Simulation summary

Formula; Method; Remark; Result
gas-phase reaction [Li(NEtMe)]2 → 2 Li(NEtMe); ωB97M(2)//PBE0-D3(BJ); not checked against measurements; ΔH_diss(298 K) 223.8 kJ/mol
gas-phase reaction [ZnH(OH)]2 → 2 ZnH(OH); r2SCAN-D4//PBE0-D3(BJ); not checked against measurements; ΔH_diss(298 K) 153.3 kJ/mol
gas-phase reaction [InCl2I]2 → 2 InCl2I; r2SCAN-D4//PBE0-D3(BJ); -; ΔH_diss(298 K) 122.4 kJ/mol
gas-phase reaction [Sc(NCO)3]2 → 2 Sc(NCO)3; ωB97M-V//PBE0-D3(BJ); not checked against measurements; "ΔH_diss(298 K) 221.2 kJ/mol; ΔG (298 K, 1 bar) 165 kJ/mol; ΔG (500 K, 1 bar) 124 kJ/mol; ΔG (700 K, 1 bar) 84 kJ/mol"
gas-phase reaction [Sc(SMe)3]2 → 2 Sc(SMe)3; ωB97M-V//PBE0-D3(BJ); not checked against measurements; "ΔH_diss(298 K) 267.7 kJ/mol; ΔG (298 K, 1 bar) 193 kJ/mol; ΔG (500 K, 1 bar) 145 kJ/mol; ΔG (700 K, 1 bar) 98 kJ/mol"
the gas-phase reaction [ZrH4]2 → 2 ZrH4; PBE0-D3(BJ); not checked against measurements; "ΔH_diss(298 K) 193.8 kJ/mol; entropy of reaction at 298 K and 1 bar 131 J/(mol K)"
gas-phase reaction [InMe3]2 → 2 InMe3; ωB97M-V//PBE0-D3(BJ); -; "ΔH_diss(298 K) 35.7 kJ/mol; ΔG (298 K, 1 bar) -17 kJ/mol; ΔG (500 K, 1 bar) -54 kJ/mol; ΔG (700 K, 1 bar) -90 kJ/mol"
the gas-phase reaction [Sc(NEtMe)3]2 → 2 Sc(NEtMe)3; PBE0-D3(BJ); not checked against measurements; "ΔH_diss(298 K) 246.7 kJ/mol; entropy of reaction at 298 K and 1 bar 223 J/(mol K)"